low-density a-InGaZnO4 (ρ = 5.24 g/cm³), O atom (bonded to 3 In and 1 Ga; 2.48 Å from the defect) at an O vacancy holding one H (charge -1; as H on metal; the missing O was bonded to 1 In, 1 Ga and 1 Zn; nearest metals Ga at 1.5 Å, Zn at 1.7 Å, In at 2.3 Å, Zn at 3.0 Å and Zn at 3.3 Å) by LAK on r²SCAN geometries (remark: such values missed their lab check; a learned potential made the glass; it may ionize in a larger cell; metals trap two of the electrons, and in HSE06 such forms are almost never as stable as charge +1) -> C_Q(¹⁷O) -3.21 MHz
a-In-Zn-O (cation ratio In:Zn = 1:1), O atom (bonded to 2 In and 2 Zn at 1.88 to 2.23 Å), defect-free, melt-quenched sample 6 by HSE06 on r²SCAN geometries (remark: such values missed their lab check; a learned potential made the glass) -> C_Q(¹⁷O) -1.35 MHz
a-In-Zn-O (cation ratio In:Zn = 1:5), O atom (bonded to 1 In and 2 Zn; 3.62 Å from the defect) at an O vacancy holding one H (charge -1; as H on metal; the missing O was bonded to 4 Zn; nearest metals Zn at 1.7 Å, Zn at 1.8 Å, Zn at 1.9 Å, Zn at 2.1 Å and Zn at 3.2 Å) by HSE06 on r²SCAN geometries (remark: such values missed their lab check; a learned potential made the glass; it may ionize in a larger cell; metals trap two of the electrons, and in HSE06 such forms are almost never as stable as charge +1) -> C_Q(¹⁷O) -4.30 MHz
a-Ga-Zn-O (cation ratio Ga:Zn = 2:1), O atom (bonded to 2 Ga and 1 Zn; 2.90 Å from the defect) at an O vacancy holding two H (charge +2; as one H on metal and a hydroxyl; the missing O was bonded to 2 Ga and 1 Zn; nearest metals Ga at 1.7 Å, Zn at 2.0 Å, Ga at 2.5 Å, Zn at 2.9 Å and Ga at 3.1 Å) by HSE06 on r²SCAN geometries (remark: such values missed their lab check; a learned potential made the glass; includes a lasting rearrangement of the glass) -> C_Q(¹⁷O) 6.13 MHz
a-Ga-Zn-O (cation ratio Ga:Zn = 5:1), O atom (bonded to 2 Ga and 1 Zn; 3.85 Å from the defect) at interstitial H (charge +1; as a hydroxyl; nearest metals Ga at 2.3 Å, Zn at 2.4 Å, Zn at 2.8 Å, Ga at 3.0 Å and Ga at 3.3 Å) by r2SCAN (remark: such values missed their lab check; a learned potential made the glass) -> C_Q(¹⁷O) 6.64 MHz, asymmetry parameter η of the electric field gradient tensor 0.50
a-In-Ga-O (cation ratio In:Ga = 2:1), O atom (bonded to 4 In; 3.26 Å from the defect) at interstitial H (charge +1; as a hydroxyl; nearest metals In at 2.5 Å, In at 2.6 Å, In at 2.8 Å, Ga at 2.9 Å and In at 3.0 Å) by LAK on r²SCAN geometries (remark: such values missed their lab check; a learned potential made the glass; includes a lasting rearrangement of the glass) -> C_Q(¹⁷O) 1.25 MHz
amorphous In-Ga-Zn-O (In:Ga:Zn = 1:4:1), O atom (bonded to 4 Ga at 1.97 to 2.11 Å), defect-free, melt-quenched sample 7 by r2SCAN (remark: such values missed their lab check; a learned potential made the glass) -> C_Q(¹⁷O) 1.54 MHz, asymmetry parameter η of the electric field gradient tensor 0.76
amorphous In-Ga-Zn oxide (In:Ga:Zn = 5:1:3), O atom (bonded to 4 In; 3.51 Å from the defect) at an O vacancy holding one H (charge +1; as H on metal; the missing O was bonded to 4 In; nearest metals In at 2.0 Å, In at 2.0 Å, In at 2.3 Å, In at 3.6 Å and In at 3.6 Å) by LAK on r²SCAN geometries (remark: such values missed their lab check; a learned potential made the glass) -> C_Q(¹⁷O) 3.83 MHz
amorphous Ga2O3, O atom (bonded to 3 Ga; 3.63 Å from the defect) at an O vacancy holding one H (charge +1; as H on metal; the missing O was bonded to 3 Ga; nearest metals Ga at 1.9 Å, Ga at 2.1 Å, Ga at 2.1 Å, Ga at 3.0 Å and Ga at 3.2 Å) by r2SCAN (remark: such values missed their lab check; a learned potential made the glass) -> C_Q(¹⁷O) 5.18 MHz, asymmetry parameter η of the electric field gradient tensor 0.77
amorphous In-Ga-Zn-O (In:Ga:Zn = 3:2:1), O atom (bonded to 1 In and 2 Ga; 2.27 Å from the defect) at interstitial H (charge +1; as a hydroxyl; nearest metals Ga at 2.4 Å, Zn at 2.5 Å, Ga at 2.8 Å, Zn at 2.9 Å and Ga at 3.1 Å) by LAK on r²SCAN geometries (remark: such values missed their lab check; a learned potential made the glass) -> C_Q(¹⁷O) 4.22 MHz
a-In-Ga-O (cation ratio In:Ga = 3:1), O atom (bonded to 1 In and 2 Ga; 2.63 Å from the defect) at an O vacancy (charge +2; the missing O was bonded to 2 In and 1 Ga; nearest metals Ga at 2.3 Å, In at 2.5 Å, In at 2.5 Å, Ga at 2.6 Å and In at 2.9 Å) by LAK on r²SCAN geometries (remark: such values missed their lab check; a learned potential made the glass) -> C_Q(¹⁷O) 4.02 MHz
a-In-Ga-O (cation ratio In:Ga = 1:2), O atom (neighbours Ga at 1.84 Å (which has 4 O), Ga at 1.91 Å (4 O), Ga at 1.94 Å (3 O); 2.43 Å from the defect) at an O vacancy (charge 0; the missing O was bonded to 2 In and 1 Ga; nearest metals Ga at 1.4 Å, In at 2.1 Å, In at 2.5 Å, Ga at 2.9 Å and Ga at 3.3 Å) by HSE06 on r²SCAN geometries (remark: such values missed their lab check; a learned potential made the glass) -> C_Q(¹⁷O) 5.04 MHz, asymmetry parameter η of the electric field gradient tensor 0.29
amorphous In-Ga-Zn-O (In:Ga:Zn = 1:1:2), O atom (bonded to 1 In and 2 Zn; 2.53 Å from the defect) at an O vacancy (charge +2; the missing O was bonded to 2 In and 2 Zn; nearest metals Zn at 2.3 Å, In at 2.3 Å, In at 2.3 Å, Zn at 2.8 Å and Zn at 3.2 Å) by LAK on r²SCAN geometries (remark: such values missed their lab check; a learned potential made the glass) -> C_Q(¹⁷O) -3.70 MHz
amorphous In-Ga-Zn-O (In:Ga:Zn = 1:3:6), O atom (bonded to 2 Ga and 1 Zn; 1.67 Å from the defect) at an O vacancy holding one H (charge -1; as H on metal; the missing O was bonded to 2 Ga and 1 Zn; nearest metals Ga at 1.7 Å, Zn at 1.9 Å, Ga at 2.5 Å, Zn at 3.2 Å and Ga at 3.3 Å) by LAK on r²SCAN geometries (remark: such values missed their lab check; a learned potential made the glass; it may ionize in a larger cell; metals trap two of the electrons, and in HSE06 such forms are almost never as stable as charge +1) -> C_Q(¹⁷O) 3.04 MHz
amorphous In-Zn oxide (In:Zn = 1:2), O atom (bonded to 4 Zn; 3.71 Å from the defect) at interstitial H (charge -1; as a hydroxyl; nearest metals Zn at 2.2 Å, Zn at 2.2 Å, Zn at 2.6 Å, In at 2.7 Å and In at 2.9 Å) by r2SCAN (remark: such values missed their lab check; a learned potential made the glass; it may ionize in a larger cell; metals trap two of the electrons, and in HSE06 such forms are almost never as stable as charge +1) -> C_Q(¹⁷O) 1.87 MHz, asymmetry parameter η of the electric field gradient tensor 0.33
amorphous In-Ga-Zn-O (In:Ga:Zn = 2:1:3), O atom (bonded to 1 In, 1 Ga and 1 Zn; to 1 In, 1 Ga and 2 Zn without the defect; 3.43 Å from the defect) at interstitial H (charge +1; as a hydroxyl; nearest metals Zn at 2.4 Å, Zn at 2.5 Å, Zn at 2.6 Å, Ga at 2.9 Å and Zn at 3.2 Å) by HSE06 on r²SCAN geometries (remark: such values missed their lab check; a learned potential made the glass; includes a lasting rearrangement of the glass) -> C_Q(¹⁷O) 4.74 MHz
amorphous In-Ga oxide (In:Ga = 1:1), O atom (neighbours Ga at 1.83 Å (which has 4 O), Ga at 1.88 Å (4 O), In at 2.18 Å (6 O); 2.45 Å from the defect) at interstitial H (charge -1; as H on metal; nearest metals Ga at 1.5 Å, Ga at 2.6 Å, Ga at 2.9 Å, In at 2.9 Å and Ga at 3.0 Å) by LAK on r²SCAN geometries (remark: such values missed their lab check; a learned potential made the glass; usually not the lowest form at this charge; includes a lasting rearrangement of the glass) -> C_Q(¹⁷O) 4.07 MHz, asymmetry parameter η of the electric field gradient tensor 0.60
a-In-Ga-O (cation ratio In:Ga = 1:5), O atom (bonded to 1 In and 2 Ga; 3.05 Å from the defect) at an O vacancy (charge +2; the missing O was bonded to 1 In and 2 Ga; nearest metals Ga at 2.1 Å, Ga at 2.3 Å, In at 2.4 Å, Ga at 3.1 Å and Ga at 3.2 Å) by r2SCAN (remark: such values missed their lab check; a learned potential made the glass; includes a lasting rearrangement of the glass) -> C_Q(¹⁷O) 5.07 MHz, asymmetry parameter η of the electric field gradient tensor 0.38
amorphous In-Ga-Zn-O (In:Ga:Zn = 5:1:6), O atom (bonded to 1 In and 3 Zn; to 1 In and 2 Zn without the defect; 3.93 Å from the defect) at interstitial H (charge +1; as a hydroxyl; nearest metals Zn at 2.2 Å, In at 2.5 Å, Zn at 2.5 Å, In at 2.5 Å and In at 2.6 Å) by r2SCAN (remark: such values missed their lab check; a learned potential made the glass) -> C_Q(¹⁷O) -3.11 MHz, asymmetry parameter η of the electric field gradient tensor 0.45
amorphous Ga-Zn oxide (Ga:Zn = 1:1), O atom (bonded to 1 Ga and 2 Zn; 3.66 Å from the defect) at an O vacancy (charge +2; the missing O was bonded to 1 Ga and 3 Zn; nearest metals Ga at 2.1 Å, Zn at 2.2 Å, Zn at 2.3 Å, Zn at 2.4 Å and Zn at 3.7 Å) by HSE06 on r²SCAN geometries (remark: such values missed their lab check; a learned potential made the glass) -> C_Q(¹⁷O) 5.92 MHz
amorphous In-Ga-Zn-O (In:Ga:Zn = 2:3:1), O atom (bonded to 1 In and 2 Ga; 2.34 Å from the defect) at an O vacancy holding one H (charge -1; as H on metal; the missing O was bonded to 2 In and 2 Ga; nearest metals In at 1.6 Å, In at 2.1 Å, Ga at 2.2 Å, Ga at 2.3 Å and Zn at 3.4 Å) by LAK on r²SCAN geometries (remark: such values missed their lab check; a learned potential made the glass; metals trap two of the electrons, and in HSE06 such forms are almost never as stable as charge +1) -> C_Q(¹⁷O) 4.68 MHz
amorphous In-Zn oxide (In:Zn = 2:1), O atom (bonded to 2 In and 1 Zn; 3.69 Å from the defect) at an O vacancy holding one H (charge +1; as H on metal; the missing O was bonded to 2 In and 2 Zn; nearest metals Zn at 2.2 Å, Zn at 2.3 Å, In at 2.3 Å, In at 2.6 Å and In at 3.0 Å) by r2SCAN (remark: such values missed their lab check; a learned potential made the glass) -> C_Q(¹⁷O) 4.66 MHz, asymmetry parameter η of the electric field gradient tensor 0.35
amorphous In-Ga-Zn oxide (In:Ga:Zn = 1:3:2), O atom (bonded to 1 In, 1 Ga and 2 Zn; 3.26 Å from the defect) at an O vacancy (charge +2; the missing O was bonded to 2 Ga and 1 Zn; nearest metals Ga at 1.9 Å, Zn at 2.1 Å, Ga at 2.6 Å, Ga at 3.2 Å and Zn at 3.3 Å) by LAK on r²SCAN geometries (remark: such values missed their lab check; a learned potential made the glass) -> C_Q(¹⁷O) 3.51 MHz
a-In-Zn-O (cation ratio In:Zn = 5:1), O atom (bonded to 4 In at 2.05 to 2.47 Å) (the lower in coupling of 2 such), defect-free, melt-quenched sample 7 by HSE06 on r²SCAN geometries (remark: such values missed their lab check; a learned potential made the glass) -> C_Q(¹⁷O) -3.51 MHz